Computed values

Task: estimate the PET-OMat-S (machine-learned potential) result for ordered Si0.5Ge0.5 (space group C2/m, no. 12).
Answer: cell volume per atom 21.9 Å3/atom

Task: estimate the DFT-PBEsol result for Fr4AgAu3S4 (space group C2/m, no. 12).
Answer: one-third of the trace of the high-frequency dielectric tensor 4.620 and n_avg (long-wavelength limit, mean over directions) 2.149